Simulation summary

According to r2SCAN + T-matrix and Boltzmann transport, a zirconium substitutional on carbon in 4H-SiC (4H, C(k) site, q = +2, off-center Zr, no phonon-carrier scattering, n_def = 1×10²⁰ cm⁻³, orientational average) (remark: this method missed its lab check on dopants that give free carriers; the defect's scattering is probably a little low) has a lattice thermal conductivity suppression (1 − κL/κL,0) at 300 K of 74 % and an additional thermal resistivity at 300 K of 6.6 m K/kW.